Relaxed structures from a DFT study of these cases:
- the etch step (*Si)2(*SiF)SiF + F(g) → (*Si)2SiF2 + *SiF• (F• breaking the Si-Si dimer bond; biaxially strained by -2%) on Si(100)-(2×1), with one F on each dimer atom
- the etch step F(g) → F (on the site's own Si), with the surface's Si-Si parted (the first reaction of F• near the Si-Si dimer bond of (*Si)2(*SiF)SiF; biaxially strained by -2%) on Si(100)-(2×1), with one F on each dimer atom

They can include metastable forms, forms that only their symmetry keeps from distorting, and reference structures, such as a clean host or a free molecule. Many lattices were held, and may come from another functional. Learned potentials proposed many of the starting structures, and made any amorphous part.

A slab (9 F, 16 H and 56 Si atoms, net moment 1 μB), relaxed in r2SCAN+rVV10 with the first 32 atoms held:
81
Lattice="10.6541 0 0 0 10.6541 0 0 0 25" pbc="T T F"
H 0.789 0.789 6.004
H 6.115 0.788 6
H 1.874 1.874 6.004
H 7.203 1.876 6
H 3.453 3.453 6.004
H 8.778 3.451 6
H 4.538 4.538 6.004
H 9.866 4.539 6
H 0.788 6.115 6
H 6.117 6.117 6.004
H 1.876 7.203 6
H 7.201 7.201 6.004
H 3.451 8.778 6
H 8.78 8.78 6.004
H 4.539 9.866 6
H 9.865 9.865 6.004
Si 0 0 6.927
Si 5.327 0 6.927
Si 2.663 2.663 6.927
Si 7.99 2.663 6.927
Si 0 5.327 6.927
Si 5.327 5.327 6.927
Si 2.663 7.99 6.927
Si 7.99 7.99 6.927
Si 3.995 1.332 8.286
Si 9.322 1.332 8.286
Si 1.332 3.995 8.286
Si 6.659 3.995 8.286
Si 3.995 6.659 8.286
Si 9.322 6.659 8.286
Si 1.332 9.322 8.286
Si 6.659 9.322 8.286
Si 7.956 0.025 9.665
Si 5.339 2.646 9.67
Si 10.64 2.687 9.658
Si 2.652 5.332 9.665
Si 8.013 5.308 9.664
Si 0.02 7.972 9.662
Si 5.313 8.012 9.659
Si 2.686 10.635 9.664
Si 1.347 1.349 10.968
Si 3.988 3.981 11.003
Si 6.666 6.667 10.97
Si 9.318 9.329 10.96
Si 6.633 1.327 11.118
Si 9.334 3.998 11.099
Si 1.336 6.649 11.089
Si 4.002 9.32 11.1
Si 0.01 0.015 12.291
Si 5.333 5.339 12.315
Si 8.002 7.998 12.323
Si 2.66 2.644 12.374
Si 7.997 2.66 12.488
Si 0.015 5.33 12.513
Si 2.68 7.973 12.491
Si 5.302 10.643 12.55
Si 1.279 9.367 13.707
Si 9.369 1.267 13.772
Si 1.381 3.953 13.834
Si 6.643 4.067 13.764
Si 4.052 6.605 13.81
Si 9.309 6.738 13.797
Si 6.716 9.265 13.81
Si 3.909 1.349 13.879
Si 4.908 3.156 15.021
Si 7.544 5.816 15.028
Si 5.823 7.5 15.042
Si 10.226 8.509 15.038
Si 8.485 10.172 15.033
Si 0.354 2.256 15.086
Si 3.174 4.836 15.057
Si 2.309 0.982 15.603
F 2.259 10.23 16.36
F 5.454 2.78 16.478
F 10.386 2.811 16.457
F 2.786 5.266 16.548
F 7.96 5.386 16.512
F 5.424 7.921 16.536
F 10.645 8.063 16.515
F 8.079 10.615 16.518
F 2.843 1.954 16.772

A slab (9 F, 16 H and 56 Si atoms, net moment 1 μB), relaxed in r2SCAN+rVV10 with the first 32 atoms held:
81
Lattice="10.6541 0 0 0 10.6541 0 0 0 25" pbc="T T F"
H 0.789 0.789 6.004
H 6.115 0.788 6
H 1.874 1.874 6.004
H 7.203 1.876 6
H 3.453 3.453 6.004
H 8.778 3.451 6
H 4.538 4.538 6.004
H 9.866 4.539 6
H 0.788 6.115 6
H 6.117 6.117 6.004
H 1.876 7.203 6
H 7.201 7.201 6.004
H 3.451 8.778 6
H 8.78 8.78 6.004
H 4.539 9.866 6
H 9.865 9.865 6.004
Si 0 0 6.927
Si 5.327 0 6.927
Si 2.663 2.663 6.927
Si 7.99 2.663 6.927
Si 0 5.327 6.927
Si 5.327 5.327 6.927
Si 2.663 7.99 6.927
Si 7.99 7.99 6.927
Si 3.995 1.332 8.286
Si 9.322 1.332 8.286
Si 1.332 3.995 8.286
Si 6.659 3.995 8.286
Si 3.995 6.659 8.286
Si 9.322 6.659 8.286
Si 1.332 9.322 8.286
Si 6.659 9.322 8.286
Si 2.673 0.001 9.676
Si 7.97 0.023 9.659
Si 5.33 2.651 9.676
Si 10.645 2.671 9.663
Si 2.656 5.336 9.663
Si 8.018 5.306 9.661
Si 0.022 7.962 9.663
Si 5.302 8.012 9.658
Si 1.358 1.382 11.023
Si 3.953 3.97 11.019
Si 6.659 6.659 10.958
Si 9.328 9.327 10.962
Si 6.659 1.336 11.097
Si 9.338 3.988 11.093
Si 1.336 6.637 11.096
Si 3.985 9.322 11.094
Si 5.345 5.31 12.301
Si 7.971 8.013 12.298
Si 0.02 10.644 12.306
Si 5.304 0.017 12.497
Si 8.012 2.658 12.508
Si 2.543 2.792 12.451
Si 0.026 5.294 12.515
Si 2.664 7.97 12.507
Si 9.262 6.716 13.749
Si 9.402 1.271 13.778
Si 3.91 1.413 13.771
Si 6.632 4.039 13.79
Si 4.058 6.58 13.769
Si 6.687 9.286 13.788
Si 1.286 9.351 13.792
Si 1.112 4.218 14.349
Si 2.207 0.446 15.041
Si 4.883 3.114 15.035
Si 7.525 5.818 15.029
Si 5.803 7.499 15.023
Si 10.156 8.459 15.025
Si 8.471 10.176 15.02
Si 0.48 2.097 15.138
Si 3.241 4.842 15.123
F 0.267 5.101 15.486
F 5.338 2.674 16.506
F 7.948 5.422 16.517
F 5.367 7.926 16.502
F 10.55 8.049 16.518
F 2.662 10.634 16.503
F 8.049 10.608 16.501
F 3.127 5.35 16.64
F 10.621 2.214 16.654

A slab (9 F, 16 H and 56 Si atoms, net moment 1 μB), relaxed in r2SCAN+rVV10 with the first 32 atoms held:
81
Lattice="10.6541 0 0 0 10.6541 0 0 0 25" pbc="T T F"
H 0.789 0.789 6.004
H 6.115 0.788 6
H 1.874 1.874 6.004
H 7.203 1.876 6
H 3.453 3.453 6.004
H 8.778 3.451 6
H 4.538 4.538 6.004
H 9.866 4.539 6
H 0.788 6.115 6
H 6.117 6.117 6.004
H 1.876 7.203 6
H 7.201 7.201 6.004
H 3.451 8.778 6
H 8.78 8.78 6.004
H 4.539 9.866 6
H 9.865 9.865 6.004
Si 0 0 6.927
Si 5.327 0 6.927
Si 2.663 2.663 6.927
Si 7.99 2.663 6.927
Si 0 5.327 6.927
Si 5.327 5.327 6.927
Si 2.663 7.99 6.927
Si 7.99 7.99 6.927
Si 3.995 1.332 8.286
Si 9.322 1.332 8.286
Si 1.332 3.995 8.286
Si 6.659 3.995 8.286
Si 3.995 6.659 8.286
Si 9.322 6.659 8.286
Si 1.332 9.322 8.286
Si 6.659 9.322 8.286
Si 7.973 0.019 9.663
Si 5.332 2.651 9.666
Si 10.635 2.687 9.665
Si 2.646 5.339 9.67
Si 8.013 5.312 9.661
Si 0.025 7.956 9.668
Si 5.308 8.014 9.665
Si 2.686 10.641 9.66
Si 1.347 1.347 10.971
Si 3.98 3.988 11.002
Si 6.668 6.667 10.97
Si 9.33 9.318 10.965
Si 6.65 1.334 11.088
Si 9.32 4.001 11.102
Si 1.329 6.631 11.121
Si 3.998 9.334 11.1
Si 0.014 0.011 12.298
Si 5.339 5.334 12.313
Si 7.997 8.002 12.327
Si 2.643 2.661 12.375
Si 5.335 0.011 12.514
Si 7.974 2.677 12.49
Si 2.662 7.996 12.492
Si 10.645 5.299 12.553
Si 9.368 1.283 13.713
Si 3.959 1.382 13.828
Si 6.606 4.051 13.803
Si 4.07 6.641 13.767
Si 9.269 6.717 13.812
Si 6.737 9.306 13.806
Si 1.27 9.37 13.775
Si 1.349 3.905 13.888
Si 3.161 4.905 15.024
Si 7.507 5.814 15.041
Si 5.821 7.535 15.038
Si 10.174 8.487 15.038
Si 8.51 10.228 15.042
Si 2.274 0.351 15.087
Si 4.842 3.172 15.055
Si 1.001 2.298 15.615
F 10.26 2.224 16.387
F 5.274 2.777 16.544
F 7.938 5.392 16.525
F 2.79 5.453 16.482
F 5.386 7.946 16.522
F 10.619 8.083 16.523
F 2.841 10.383 16.453
F 8.066 10.647 16.519
F 1.978 2.841 16.775

A slab (9 F, 16 H and 56 Si atoms, net moment 1 μB), relaxed in r2SCAN+rVV10 with the first 32 atoms held:
81
Lattice="10.6541 0 0 0 10.6541 0 0 0 25" pbc="T T F"
H 0.789 0.789 6.004
H 6.115 0.788 6
H 1.874 1.874 6.004
H 7.203 1.876 6
H 3.453 3.453 6.004
H 8.778 3.451 6
H 4.538 4.538 6.004
H 9.866 4.539 6
H 0.788 6.115 6
H 6.116 6.116 6.004
H 1.876 7.203 6
H 7.201 7.201 6.004
H 3.451 8.778 6
H 8.78 8.78 6.004
H 4.539 9.866 6
H 9.865 9.865 6.004
Si 0 0 6.927
Si 5.327 0 6.927
Si 2.663 2.663 6.927
Si 7.99 2.663 6.927
Si 0 5.327 6.927
Si 5.327 5.327 6.927
Si 2.663 7.99 6.927
Si 7.99 7.99 6.927
Si 3.995 1.332 8.286
Si 9.322 1.332 8.286
Si 1.332 3.995 8.286
Si 6.659 3.995 8.286
Si 3.995 6.659 8.286
Si 9.322 6.659 8.286
Si 1.332 9.322 8.286
Si 6.659 9.322 8.286
Si 7.974 0.017 9.666
Si 5.348 2.643 9.664
Si 10.644 2.68 9.66
Si 2.643 5.347 9.668
Si 7.998 5.316 9.66
Si 0.021 7.969 9.667
Si 5.311 8 9.66
Si 2.675 10.646 9.66
Si 1.341 1.345 10.996
Si 3.996 3.992 10.977
Si 6.645 6.648 10.996
Si 9.324 9.319 10.982
Si 6.659 1.331 11.104
Si 9.328 4.006 11.071
Si 1.333 6.657 11.113
Si 3.984 9.316 11.071
Si 7.992 7.981 12.332
Si 0.008 10.651 12.331
Si 2.684 2.677 12.354
Si 5.312 5.305 12.354
Si 8.016 2.675 12.476
Si 10.639 5.321 12.505
Si 2.67 8.005 12.505
Si 5.315 10.627 12.476
Si 3.937 1.328 13.793
Si 9.371 1.295 13.784
Si 1.358 3.933 13.808
Si 6.663 4.054 13.793
Si 4.057 6.631 13.808
Si 9.283 6.717 13.823
Si 6.694 9.272 13.786
Si 1.273 9.362 13.821
Si 5.06 2.93 15.003
Si 8.438 10.207 15.007
Si 2.17 0.469 15.055
Si 0.465 2.174 15.053
Si 2.596 5.394 15.13
Si 7.521 5.82 15.057
Si 5.815 7.524 15.055
Si 10.135 8.511 15.057
F 1.532 6.457 15.694
F 2.596 0.06 16.544
F 5.494 2.495 16.477
F 0.036 2.599 16.537
F 3.222 4.769 16.46
F 7.928 5.393 16.546
F 5.388 7.952 16.538
F 8.013 10.635 16.492
F 10.425 8.223 16.604

A slab (9 F, 16 H and 56 Si atoms, net moment 1 μB), relaxed in r2SCAN+rVV10 with the first 32 atoms held:
81
Lattice="10.6541 0 0 0 10.6541 0 0 0 25" pbc="T T F"
H 0.789 0.789 6.004
H 6.115 0.788 6
H 1.874 1.874 6.004
H 7.203 1.876 6
H 3.453 3.453 6.004
H 8.778 3.451 6
H 4.538 4.538 6.004
H 9.866 4.539 6
H 0.788 6.115 6
H 6.117 6.117 6.004
H 1.876 7.203 6
H 7.201 7.201 6.004
H 3.451 8.778 6
H 8.78 8.78 6.004
H 4.539 9.866 6
H 9.865 9.865 6.004
Si 0 0 6.927
Si 5.327 0 6.927
Si 2.663 2.663 6.927
Si 7.99 2.663 6.927
Si 0 5.327 6.927
Si 5.327 5.327 6.927
Si 2.663 7.99 6.927
Si 7.99 7.99 6.927
Si 3.995 1.332 8.286
Si 9.322 1.332 8.286
Si 1.332 3.995 8.286
Si 6.659 3.995 8.286
Si 3.995 6.659 8.286
Si 9.322 6.659 8.286
Si 1.332 9.322 8.286
Si 6.659 9.322 8.286
Si 7.972 0.018 9.665
Si 5.347 2.643 9.662
Si 10.642 2.679 9.657
Si 2.644 5.347 9.662
Si 8.002 5.311 9.657
Si 0.02 7.971 9.665
Si 5.312 8.002 9.657
Si 2.679 10.642 9.657
Si 1.34 1.34 10.984
Si 3.995 3.995 10.973
Si 6.649 6.648 10.985
Si 9.323 9.321 10.98
Si 6.658 1.333 11.107
Si 9.322 3.994 11.075
Si 1.335 6.657 11.107
Si 3.996 9.322 11.076
Si 0.005 0.003 12.328
Si 2.673 2.673 12.341
Si 5.316 5.316 12.343
Si 7.987 7.984 12.327
Si 8.011 2.661 12.496
Si 10.634 5.327 12.494
Si 2.664 8.01 12.497
Si 5.329 10.633 12.495
Si 3.913 1.326 13.784
Si 9.375 1.281 13.806
Si 1.326 3.913 13.786
Si 6.666 4.079 13.786
Si 4.081 6.666 13.789
Si 9.274 6.709 13.805
Si 6.712 9.271 13.805
Si 1.284 9.374 13.806
Si 5.186 2.806 14.995
Si 2.806 5.185 14.994
Si 10.177 8.47 15.036
Si 8.474 10.173 15.037
Si 2.166 0.474 15.058
Si 0.474 2.163 15.058
Si 7.521 5.827 15.058
Si 5.831 7.519 15.06
F 4.002 3.99 15.679
F 5.691 2.296 16.409
F 2.312 5.675 16.419
F 2.622 0.051 16.537
F 0.049 2.618 16.537
F 7.948 5.371 16.535
F 5.381 7.946 16.539
F 10.596 8.054 16.527
F 8.061 10.588 16.53
